Computed values

When the protolytic elimination of HCl from Mo(CH3O)Cl3 + CH3OH to form Mo(CH3O)2Cl2 in the gas phase is calculated with PW6B95-D3(BJ)//ωB97X-D3(BJ) (remark: the same calculation in ωB97M-V missed its lab check on activation energies; the saddle lies below the separated products), the activation enthalpy at 298 K (from separated reactants, triplet path) is -10.5 kJ/mol.
We ran harmonic transition-state theory on optB88-vdW//rev-vdW-DF2 on the surface reaction Si2H6* ⟶ SiH3SiH2* + H* over Si-terminated MnP-type RhSi (011) (b < a < c) bearing 12.6 Si per nm² of precoverage (1.58 nm² cell) (remark: the same calculation in rev-vdW-DF2 missed its lab check on clean surfaces' barriers; the search may have missed a lower arrangement of the layer) and found that its log10 of the forward rate constant in s⁻¹ (200 °C) is 7.9, its log10 of the forward rate constant in s⁻¹ (300 °C) is 8.5, its log10 of the forward rate constant in s⁻¹ (400 °C) is 8.9, its log10 of the backward rate constant in s⁻¹ (300 °C, per site at unit coverages) is 2.8 and its log10 of the reaction probability per collision from the gas (300 °C) is -2.2.
We ran a mean-field microkinetic model on r2SCAN+rVV10//rev-vdW-DF2 (worse than guessing on published processes) on thermal ALD of CoSi2 on Co/Si-terminated CoSi2(110) from CoCl2, then SiH3N(CH3)2 (doses: 10 Pa for 2 s then 100 Pa for 10 s, with 5 s purges) (remark: this model missed its lab check; growth may be false or begin too cold, as the functionals may put it too far downhill; growth from the precursor alone may be false; some by-products' volatility is assumed; saturation is unsure, as dense layers rebuild the surface; self-limited growth, off the film's composition, with solid C favoured) and found that its net Co growth per cycle (100 °C) is 8.0 atoms/nm², its net Si growth per cycle (100 °C) is 0.00 atoms/nm², its net Co growth per cycle (200 °C) is 9.5 atoms/nm² and its net Si growth per cycle (200 °C) is 0.93 atoms/nm².
We ran r2SCAN+rVV10 on the etch step (*Ge)GeBr3 + Br2(g) → *GeBr + GeBr4(g) (Br2 breaking the last Ge-Ge back bond) on Ge(111) surface with each topmost Ge atom bonded to one H atom (1.25 nm² cell) and found that its change in the cell's outward dipole (after the step, with any gaseous product gone, from the surface before the step) is 0.21 e Å.